{"compound": "Ni₆LuSe₈", "space_group": "Fm3̄m, cubic", "method": "r2SCAN", "K_0 [GPa]": 73}
{"compound": "ordered Hf₀.₅Zr₀.₅S₁.₇₅Se₀.₂₅", "space_group": "P3m1, trigonal", "method": "MACE-MPA-0+D3(BJ) (machine-learned potential)", "K_0 [GPa]": 43}
{"compound": "CuInSn6", "space_group": "R-3", "method": "SevenNet-l3i5 (machine-learned potential)", "remark": "doubtful: it relaxed to a cell whose proportions differ from the given one's by over 8%", "K_0 [GPa]": 43}
{"compound": "AlHf₃P", "space_group": "Cmcm, orthorhombic", "method": "r2SCAN", "K_0 [GPa]": 127}
{"compound": "Ag₂YMg", "space_group": "P4/mmm, tetragonal", "method": "PET-OMat-S (machine-learned potential)", "K_0 [GPa]": 57}
{"compound": "Mn₂WV₂", "space_group": "R3̄m, rhombohedral", "method": "PET-OMat-S (machine-learned potential)", "K_0 [GPa]": 197}
{"compound": "Al₂CS", "space_group": "I4̄2d, tetragonal", "method": "r2SCAN", "K_0 [GPa]": 122}
{"compound": "Au₄LuYO₈", "space_group": "I4̄, tetragonal", "method": "SevenNet-l3i5 (machine-learned potential)", "K_0 [GPa]": 150}
{"compound": "HfRh4Ag2Si", "space_group": "P4/mmm", "system": "on the lattice of HfRh4Zn2Si", "method": "PBEsol", "K_0 [GPa]": 291}
{"compound": "ordered Y₂In₀.₅Ga₀.₅N", "space_group": "P6̄m2, hexagonal", "method": "MACE-MPA-0 (machine-learned potential)", "K_0 [GPa]": 78}
{"compound": "TaMo₂WSe₈", "space_group": "P3m1, trigonal", "method": "r2SCAN+D3(BJ)", "K_0 [GPa]": 52}
{"compound": "Ru₂NbTi₃", "space_group": "P4/mmm, tetragonal", "system": "on the lattice of Ti3NbCo2", "method": "HSE06", "K_0 [GPa]": 253}